DFT results

RPA, on RPBE's structures gives a (111) slab of L12 trinickel aluminide (sites: 1) an E_ads^RPA(H2O) of -0.28 eV, an E_ads^RPA(NH3) of -0.50 eV and a RPA adsorption energy difference (H2O minus NH3) of 0.22 eV.